Within transition-state theory on optB88-vdW//r²SCAN+rVV10, the reaction O-H* + GeH4 → O-GeH3* + H2 on dried amorphous SiO2 with 1.4 × 10¹⁴ free OH/cm² and strained, exposed surface Si (1.45 nm² surface unit cell, gas-phase pressure of 10 Pa) (remark: r2SCAN+rVV10 missed its lab check on sticking probabilities; one patch of a glass that a learned potential made; the slab has a lower form; with estimated vibrations) is found to have a log10 of the net rate per site in s⁻¹ at 150 °C, ignoring competing reactions of -16.1, a log10 of the net rate per site in s⁻¹ at 250 °C, ignoring competing reactions of -12.8, a log10 of the net rate per site in s⁻¹ at 350 °C, ignoring competing reactions of -10.6 and a log10 of the net rate per site in s⁻¹ at 450 °C, ignoring competing reactions of -8.9.

Within transition-state theory on optB88-vdW//r²SCAN+rVV10, the reaction O-H* + Ru(tmm)(CO)3 → O-Ru(CO)3(tmm·H)* (Ru(tmm)(CO)3 = tricarbonyl(trimethylenemethane)ruthenium) at a full inhibitor layer of (dimethylamino)trimethylsilane (bound by SiMe3(NMe2) + H* → SiC3H9* + C2H7N; 2.5 per nm²), less one molecule per cell, on amorphous HfO2 film surface with an areal OH density of 6.7/nm² (1.19 nm² surface unit cell, gas-phase pressure of 10 Pa) (remark: not checked against measurements; one patch of a glass that a learned potential made; the product can fall back, so it assumes a further step that takes 1 s; with estimated vibrations) is found to have a log10 of the net rate per site in s⁻¹ at 150 °C, ignoring competing reactions of -12.9, a log10 of the net rate per site in s⁻¹ at 250 °C, ignoring competing reactions of -12.0 and a log10 of the net rate per site in s⁻¹ at 350 °C, ignoring competing reactions of -12.3.

Within transition-state theory on r²SCAN+rVV10, the reaction C4H12NOSi* + H* → C4H13NOSi at a full inhibitor layer of bis(dimethylamino)dimethylsilane (bound by SiMe2(NMe2)2 + H* → SiC4H12N* + C2H7N; 2.0 per nm²) on amorphous TiO2 film surface with an areal OH density of 4.1/nm² (1.46 nm² supercell) (remark: this method missed its lab check on layers' densities and losses; a higher saddle may lie on the way; one patch of a glass that a learned potential made; the loss may only thin the layer) is found to have a log10 of the net rate per site in s⁻¹ at 150 °C, ignoring competing reactions of 2.2, a log10 of the net rate per site in s⁻¹ at 250 °C, ignoring competing reactions of 4.5, a log10 of the net rate per site in s⁻¹ at 350 °C, ignoring competing reactions of 5.7 and a log10 of the net rate per site in s⁻¹ at 450 °C, ignoring competing reactions of 6.6.

The reaction Hf(OtBu)4 → Hf(OtBu)3* + OtBu* (Hf(OtBu)4 = tetrakis(tert-butoxo)hafnium) on bare W(110) (1.48 nm² cell, gas at 10 Pa) was studied in transition-state theory on optB88-vdW//r²SCAN+rVV10 (remark: r2SCAN+rVV10 missed its lab check on sticking probabilities; crowded by its periodic images; the product can fall back, so it assumes a further step that takes 1 s; with estimated vibrations), where its log10 of the net rate per site in s⁻¹ at 150 °C, ignoring competing reactions equals 3.9, its log10 of the net rate per site in s⁻¹ at 250 °C, ignoring competing reactions equals 3.2, its log10 of the net rate per site in s⁻¹ at 350 °C, ignoring competing reactions equals 2.5 and its log10 of the net rate per site in s⁻¹ at 450 °C, ignoring competing reactions equals 1.8.

Within transition-state theory on rev-vdW-DF2//r²SCAN+rVV10, the reaction N-H* + Mo(cht)(CO)3 → N-Mo(CO)3(cht·H)* (Mo(cht)(CO)3 = tricarbonyl(cycloheptatriene)molybdenum) on AlN(0001) surface terminated by NH2 on three quarters of the top Al and by NH3 on the remaining quarter (1.00 nm² surface unit cell, gas-phase pressure of 10 Pa) (remark: this method missed its lab check on sticking probabilities; the polar slab has an unscreened field; the product can fall back, so it assumes a further step that takes 1 s; with estimated vibrations) is found to have a log10 of the net rate per site in s⁻¹ at 150 °C, ignoring competing reactions of -29.9, a log10 of the net rate per site in s⁻¹ at 250 °C, ignoring competing reactions of -26.9, a log10 of the net rate per site in s⁻¹ at 350 °C, ignoring competing reactions of -24.9 and a log10 of the net rate per site in s⁻¹ at 450 °C, ignoring competing reactions of -23.4.

The reaction F* + MoOCl4 → MoOFCl4* (bound by one of its O in the place of that F) on non-crystalline Al2O3 with an areal fluorine density of 7.2 atoms nm⁻² (1.11 nm² surface unit cell, gas-phase pressure of 10 Pa) was studied in transition-state theory on rev-vdW-DF2//r²SCAN+rVV10 (remark: this method missed its lab check on sticking probabilities; includes a rearrangement of the surface; one patch of a glass that a learned potential made; the product can fall back, so it assumes a further step that takes 1 s; the slab has a lower form; with estimated vibrations), where its log10 of the net rate per site in s⁻¹ at 150 °C, ignoring competing reactions equals -9.1, its log10 of the net rate per site in s⁻¹ at 250 °C, ignoring competing reactions equals -10.1, its log10 of the net rate per site in s⁻¹ at 350 °C, ignoring competing reactions equals -10.9 and its log10 of the net rate per site in s⁻¹ at 450 °C, ignoring competing reactions equals -11.4.

The reaction [C3H7O]* + Hf(NMe2)4 → NMe2* + [C3H7O]Hf(NMe2)3 (Hf(NMe2)4 = tetrakis(dimethylamido)hafnium) at a full inhibitor layer of isopropanol (bound by iPrOH → C3H7O* + ½ H2; 3.8 per nm²) on bare (0001) face of ruthenium (1.57 nm² surface unit cell, gas-phase pressure of 10 Pa) was studied in transition-state theory on r²SCAN+rVV10 (remark: not checked against measurements; from a constrained structure, not a true saddle; the separated products may be too high; the top may be a constrained point on the way into the layer; with estimated vibrations), where its log10 of the net rate per site in s⁻¹ at 150 °C, ignoring competing reactions equals -16.1, its log10 of the net rate per site in s⁻¹ at 250 °C, ignoring competing reactions equals -14.3 and its log10 of the net rate per site in s⁻¹ at 350 °C, ignoring competing reactions equals -13.0.

The reaction N-H* + MoCl5 → N-MoCl4* + HCl at a full inhibitor layer of 1,2,4-triazole (bound by triazole + NH2* → C2H2N3* + NH3; 3.4 per nm²) on amorphous Si3N4 with 4.3×10¹⁴ cm⁻² NH2 and 4.3×10¹⁴ cm⁻² NH (1.16 nm² surface unit cell, gas-phase pressure of 10 Pa) was studied in transition-state theory on optB88-vdW//r²SCAN+rVV10 (remark: not checked against measurements; its edge-sharing tetrahedra may be unusually reactive; one patch of a glass that a learned potential made; the slab has a lower form; with estimated vibrations), where its log10 of the net rate per site in s⁻¹ at 250 °C, ignoring competing reactions equals -15.9, its log10 of the net rate per site in s⁻¹ at 400 °C, ignoring competing reactions equals -12.7 and its log10 of the net rate per site in s⁻¹ at 550 °C, ignoring competing reactions equals -10.7.

Within transition-state theory on optB88-vdW//r²SCAN+rVV10, the reaction Ge2H6 → GeH2(GeH3)* + H* on dimerized (100) face of Si0.5Ge0.5 (2×1 reconstruction, every dimer atom singly Cl-terminated) (1.22 nm² surface unit cell, gas-phase pressure of 10 Pa) (remark: r2SCAN+rVV10 missed its lab check on sticking probabilities; a lower, reacted state exists; one random arrangement of the alloy; the product can fall back, so it assumes a further step that takes 1 s; with estimated vibrations) is found to have a log10 of the net rate per site in s⁻¹ at 150 °C, ignoring competing reactions of -14.7, a log10 of the net rate per site in s⁻¹ at 250 °C, ignoring competing reactions of -14.1, a log10 of the net rate per site in s⁻¹ at 350 °C, ignoring competing reactions of -13.9 and a log10 of the net rate per site in s⁻¹ at 450 °C, ignoring competing reactions of -13.8.

The reaction Ru(dmbd)(CO)3 → Ru(dmbd)(CO)2* + CO* (Ru(dmbd)(CO)3 = tricarbonyl(2,3-dimethylbutadiene)ruthenium) at a full inhibitor layer of pyridine (bound by pyridine → C5H4N* + ½ H2; 4.7 per nm²), less one molecule per cell, on bare (111) face of copper (1.48 nm² surface unit cell, gas-phase pressure of 10 Pa) was studied in transition-state theory on rev-vdW-DF2//r²SCAN+rVV10 (remark: not checked against measurements; an unconfirmed saddle; the product can fall back, so it assumes a further step that takes 1 s; with estimated vibrations), where its log10 of the net rate per site in s⁻¹ at 150 °C, ignoring competing reactions equals -21.3, its log10 of the net rate per site in s⁻¹ at 250 °C, ignoring competing reactions equals -17.9 and its log10 of the net rate per site in s⁻¹ at 350 °C, ignoring competing reactions equals -16.6.

Within transition-state theory on HSE06-D3(BJ)//r²SCAN+rVV10, the reaction O-H* + HfCl4 → O-HfCl3* + HCl on amorphous Ta2O5 with 4.7 OH per nm² (1.27 nm² cell, gas at 10 Pa) (remark: r2SCAN+rVV10 missed its lab check on sticking probabilities; a lower path may exist; one patch of a glass that a learned potential made; other bonds change too; the slab has a lower form; with estimated vibrations) is found to have a log10 of the net rate per site in s⁻¹ at 150 °C, ignoring competing reactions of 4.1, a log10 of the net rate per site in s⁻¹ at 250 °C, ignoring competing reactions of 4.1, a log10 of the net rate per site in s⁻¹ at 350 °C, ignoring competing reactions of 4.1 and a log10 of the net rate per site in s⁻¹ at 450 °C, ignoring competing reactions of 4.0.

Within transition-state theory on rev-vdW-DF2//r²SCAN+rVV10, the reaction H2 → H* + H* on bare (110) face of molybdenum (1.12 nm² surface unit cell, gas-phase pressure of 10 Pa) (remark: r2SCAN+rVV10 missed its lab check on barriers; assumes that the H is carried off) is found to have a log10 of the net rate per site in s⁻¹ at 150 °C, ignoring competing reactions of 5.3, a log10 of the net rate per site in s⁻¹ at 250 °C, ignoring competing reactions of 5.2, a log10 of the net rate per site in s⁻¹ at 350 °C, ignoring competing reactions of 5.1 and a log10 of the net rate per site in s⁻¹ at 450 °C, ignoring competing reactions of 5.1.

The reaction Ru(EtCp)2 → C14H17Ru* + H* (by C-H scission, and then H2O leaves to the gas, taking the surface's OH with it; Ru(EtCp)2 = bis(ethylcyclopentadienyl)ruthenium) on model native oxide of Cu: Cu2O(100), bridging OH coverage 5.6 per nm² (1.43 nm² surface unit cell, gas-phase pressure of 10 Pa) was studied in transition-state theory on rev-vdW-DF2//r²SCAN+rVV10 (remark: this method missed its lab check on sticking probabilities; an upper limit), where its log10 of the net rate per site in s⁻¹ at 150 °C, ignoring competing reactions equals -8.0, its log10 of the net rate per site in s⁻¹ at 250 °C, ignoring competing reactions equals -6.5, its log10 of the net rate per site in s⁻¹ at 350 °C, ignoring competing reactions equals -5.5 and its log10 of the net rate per site in s⁻¹ at 450 °C, ignoring competing reactions equals -4.8.

The reaction O-H* + MoO2Cl2 → O-MoO2Cl* + HCl at a full inhibitor layer of aniline (bound by aniline + OH* → C6H6N* + H2O; 2.3 per nm²), less one molecule per cell, on hydroxylated (-111) surface of monoclinic ZrO2, with 4.5 bridging OH groups per nm² (1.33 nm² surface unit cell, gas-phase pressure of 10 Pa) was studied in transition-state theory on optB88-vdW//r²SCAN+rVV10 (remark: not checked against measurements; no saddle was found; the products lie above the transition state; with estimated vibrations), where its log10 of the net rate per site in s⁻¹ at 250 °C, ignoring competing reactions equals 4.2, its log10 of the net rate per site in s⁻¹ at 400 °C, ignoring competing reactions equals 4.2 and its log10 of the net rate per site in s⁻¹ at 550 °C, ignoring competing reactions equals 4.1.

The reaction pyridine → C5H4N* + H* (by C-H scission, on the surface's metal atoms) on bare TiN(100) (1.16 nm² cell, gas at 10 Pa) was studied in transition-state theory on optB88-vdW//r²SCAN+rVV10 (remark: r2SCAN+rVV10 missed its lab check on sticking probabilities; assumes that the H is carried off; its electronic state is in doubt), where its log10 of the net rate per site in s⁻¹ at 150 °C, ignoring competing reactions equals 0.3, its log10 of the net rate per site in s⁻¹ at 250 °C, ignoring competing reactions equals 0.3, its log10 of the net rate per site in s⁻¹ at 350 °C, ignoring competing reactions equals 0.3 and its log10 of the net rate per site in s⁻¹ at 450 °C, ignoring competing reactions equals 0.3.

Within transition-state theory on r²SCAN+rVV10, the reaction MoOF4 → MoF4* + O* on bare (111) face of platinum (1.07 nm² surface unit cell, gas-phase pressure of 10 Pa) (remark: this method missed its lab check on sticking probabilities; its electronic state is in doubt; the product can fall back, so it assumes a further step that takes 1 s; with estimated vibrations) is found to have a log10 of the net rate per site in s⁻¹ at 150 °C, ignoring competing reactions of -10.8, a log10 of the net rate per site in s⁻¹ at 250 °C, ignoring competing reactions of -11.0, a log10 of the net rate per site in s⁻¹ at 350 °C, ignoring competing reactions of -11.2 and a log10 of the net rate per site in s⁻¹ at 450 °C, ignoring competing reactions of -11.3.